Computed values

Compound & Space group & Functional & Remark & Result \\
\hline
Hf2ZrNiPd3As4 & Pm, monoclinic & r2SCAN & - & enthalpy of formation -0.85 eV/atom \\
C32H24Br4N8O10Zn & P-1, triclinic & r2SCAN+rVV10 & - & calculated E_g 2.47 eV \\
Cr4ZnAlC2 & P-6m2, hexagonal & r2SCAN & - & d_NN(Cr–C) 1.97 angstrom; d_NN(Cr–Al) 2.67 angstrom; d_NN(Cr–Zn) 2.68 angstrom \\
LiCaCeCl6 & P-31c, trigonal & r2SCAN+U shifted to the HSE06 gap & - & direct absorption onset at α = 1 μm⁻¹ 6.22 eV; calculated excess of the optical onset over the energy gap 1.40 eV; direct absorption onset at α = 10 μm⁻¹ 7.71 eV; α_dir(589 nm) 0.00 per μm; ideal solar cell efficiency for a 0.5 μm thick absorber with direct absorption only 0.0 % \\
Li2AlB5O10 & P2_1/c, monoclinic & HSE06 & - & calculated E_g 7.47 eV \\
SrPuGeO5 & C2/c & r2SCAN & - & calculated smallest direct gap 0.83 eV; calculated SOC-corrected band gap 0.80 eV \\
Mg2V3O8 & P63mc & HSE06 & - & calculated smallest direct gap 2.48 eV \\
Tl2CrCl4 & I4/mmm & r2SCAN+U+rVV10 & - & magnitude of the spin contribution to the chromium magnetic moment in the presence of SOC 3.49 μ_B; net spin magnetic moment including spin–orbit interaction 4.00 μB per formula unit \\
Pa2IrS6 & P2_1/c, monoclinic & r2SCAN & - & total magnetic moment per atom 0.11 μB/atom \\
KBr2Cl6 & C2/c, monoclinic & r2SCAN+rVV10 & - & calculated E_g (insulating spin channel) 2.20 eV \\
CsTaI6 & C2/c, monoclinic & r2SCAN+rVV10 & - & Ta quadrupolar coupling magnitude 132 MHz; frequency of the uppermost Ta NQR line 26.1 MHz \\
ScIr2Ga7 & I4/mmm, tetragonal & r2SCAN & - & shear elastic modulus 44.5 GPa; Young's modulus 118 GPa; Poisson coefficient 0.32; ρ 8.94 g/cm3; B 111 GPa; universal anisotropic index 0.39 \\
Sc4InC2As & P-6m2 & r2SCAN & - & V_zz at the In nucleus -32.0 ×10²¹ V/m²; η_Q(In) 0.00; In quadrupolar coupling magnitude 598 MHz; frequency of the uppermost In NQR line 99.7 MHz; V_zz at the C nucleus 0.33 ×10²¹ V/m²; η_Q(C) 0.00 \\
TlAgBeF4 & P2_1/m, monoclinic & r2SCAN & - & number of 6s electrons per thallium atom in filled states 1.8; normalized first moment of the occupied Tl 6s projected density of states about the VBM -2.25 eV; number of 6p electrons per thallium atom in filled states 0.5; normalized first moment of the occupied Tl 6p projected density of states about the VBM -3.42 eV; number of 4d electrons per silver atom in filled states 9.9; normalized first moment of the occupied Ag 4d projected density of states about the VBM -0.87 eV \\
FeScO2Cl2 & Pmm2, orthorhombic & r2SCAN+U+rVV10 & - & total magnetic moment per atom 0.00 μB/atom \\
CeNiGe & P6_3/mmc, hexagonal & r2SCAN & - & number of 4s electrons per germanium atom in filled states 1.3; normalized first moment of the occupied Ge 4s projected density of states about the VBM -8.57 eV; number of 4p electrons per germanium atom in filled states 3.0; normalized first moment of the occupied Ge 4p projected density of states about the VBM -2.35 eV \\
Lu5Y11O24 & P1, triclinic & r2SCAN & - & E(VB) − E(VB−1) 0.00 eV \\
Ru6ZnAl5 & Immm, orthorhombic & r2SCAN & - & d_NN(Ru–Al) 2.58 angstrom; d_NN(Ru–Zn) 2.58 angstrom \\
La2Y5 & C2/c, monoclinic & r2SCAN & - & orbital-resolved DOS at E_F for La 5d (eV⁻¹ per La atom) 0.80; orbital-resolved DOS at E_F for La 4f (eV⁻¹ per La atom) 0.10; orbital-resolved DOS at E_F for Y 4d (eV⁻¹ per Y atom) 0.90 \\
Cu2Au3Al & Cmmm, orthorhombic & r2SCAN & - & enthalpy of formation -0.19 eV/atom \\
Pb3MnCl8 & C222, orthorhombic & r2SCAN+U+rVV10 & - & energy above hull (E_hull) 94 meV atom⁻¹; ρ 4.18 g/cm3; ΔH_f (incl. SOC) -1.278 eV/atom \\
BaCu(SeO3)2 & Pmn21 & r2SCAN & - & ∂E_g/∂p -35.4 meV/GPa; calculated volume deformation potential of the band gap a_V 1.52 eV; calculated derivative of the smallest direct gap with respect to ln V 1.47 eV; logarithmic volume derivative of the magnetic moment 0.01; B 43.0 GPa \\
Ba2SrBi2 & Ibam & r2SCAN+rVV10 & - & elastic modulus c44 10.9 GPa; elastic modulus c55 12.9 GPa; elastic modulus c66 7.8 GPa \\
CaYON & P4/mmm & r2SCAN with spin–orbit coupling & - & SOC-induced valence-band spin splitting 0.00 meV; VB spin-splitting coefficient α 0.00 eV Å; CB spin splitting 0.00 meV; spin-splitting coefficient α_CB 0.00 eV Å \\
Na2MgPaS4 & P2/m, monoclinic & r2SCAN & - & V_zz at the Mg nucleus 0.37 ×10²¹ V/m²; η_Q(Mg) 0.48; Mg quadrupolar coupling magnitude 1.80 MHz; frequency of the uppermost Mg NQR line 0.518 MHz \\
ordered CaGa1.5Al0.5 & Fmmm, orthorhombic & r2SCAN & - & number of 4s electrons per gallium atom in filled states 1.1; gallium 4s band centre (filled states only, Fermi level at zero) -6.72 eV; number of 4p electrons per gallium atom in filled states 2.7; gallium 4p band centre (filled states only, Fermi level at zero) -2.32 eV; number of 3p electrons per aluminum atom in filled states 2.5; aluminum 3p band centre (filled states only, Fermi level at zero) -2.37 eV \\
RbNaTl2Cl4 & P2/m, monoclinic & r2SCAN+rVV10 & - & Bader volume averaged over Rb sites 26.2 Å3; Bader volume averaged over Na sites 10.4 Å3; Bader volume averaged over Tl sites 32.5 Å3; Bader volume averaged over Cl sites 35.4 Å3 \\
C8H24F6N7NiP & P-1, triclinic & r2SCAN+rVV10 & - & bulk modulus divided by modulus of rigidity 1.70; longitudinal sound velocity 4.09 km s⁻¹; transverse sound velocity 2.35 km s⁻¹; mean sound speed 2.61 km s⁻¹; T_D 387 K; minimum phonon thermal conductivity 1.2 W/m·K \\
SrAuAl4Ge2 & R-3m, rhombohedral & r2SCAN & metallic, and in good metals electrons carry most of the heat & bulk modulus divided by modulus of rigidity 1.63; longitudinal sound velocity 5.06 km s⁻¹; transverse sound velocity 2.94 km s⁻¹; mean sound speed 3.26 km s⁻¹; T_D 351 K; minimum phonon thermal conductivity 0.79 W/m·K \\
C24H24N6O8S2Zn & P-1, triclinic & r2SCAN+rVV10 shifted to the HSE06 gap & - & static refractive index n(0) 1.95; electronic contribution to the dielectric constant 3.79; n at 589 nm 2.10; long-wavelength refractive-index anisotropy 0.703; double refraction for 589 nm light 1.010; direct absorption onset at α = 1 μm⁻¹ 2.83 eV \\
K3NdTb2Te6 & C2/m, monoclinic & r2SCAN+rVV10 & - & m_e* 0.48 mₑ \\
KNaNpCl6 & P-31c, trigonal & r2SCAN+U & - & Bader volume averaged over K sites 22.6 Å3; Bader volume averaged over Na sites 9.3 Å3; Bader volume averaged over Np sites 18.4 Å3; Bader volume averaged over Cl sites 37.2 Å3 \\